Calculated properties

bare Pt(111), surface Pt atom (bonded to 9 Pt, and to N of the adsorbate; 0.1 Å above the adsorbate-free surface's top heavy atom; one of 2 alike) beside the adsorbed product of the step NH3 → NH2* + H* (NH3 dissociates at a bond to H), coverage 0.94 per nm² by r2SCAN ΔSCF on r2SCAN+rVV10 geometries (remark: the program warned about the relaxation's electronic state; the product may have lower forms) => BE(Pt 4f7/2) relative to the Fermi edge with single-line experimental calibration 71.39 eV, ΔEB(Pt 4f7/2) relative to the substrate line 0.32 eV, Pt 4f7/2 CLS in the initial-state approximation, relative to the substrate peak 0.13 eV, Pt 4f7/2 final-state shift vs. the substrate line 0.19 eV